Computed values

1. Ba2Cu7(AsO4)6 (P-1): r2SCAN+U Curie temperature TC 21 K, mean-field ordering temperature 41 K, Weiss constant θ -30 K, total magnon bandwidth W_mag 33 meV, spin-wave stiffness 159 meV Å², micromagnetic exchange stiffness 0.13 pJ/m
2. cubic Pt4CaSi12 (Im-3): DFT-r2SCAN total DOS at the Fermi energy calculated with SOC 0.45 per eV per atom, cohesive energy per atom with spin-orbit coupling (SOC) 4.98 eV atom⁻¹
3. cubic InZnPt (F-43m): DFT-r2SCAN ħω_p (intraband, unscreened) 7.98 eV, lowest-energy plasmon 10.03 eV, localised surface plasmon Q factor (−ε1/ε2) for 633 nm light 2.6, total solar absorptance of an opaque surface 21 %, visible light transmission (VLT) through a 10 nm film 41 %, average interband contribution to Im(ε) in the 800–2500 nm range 27
4. triclinic Nb2Ti3Cr3O16 (P1): r2SCAN+U average Bader charge of Cr 1.94 e, average Bader charge of Ti 2.37 e, average Bader charge of Nb 2.87 e, average Bader charge of O -1.17 e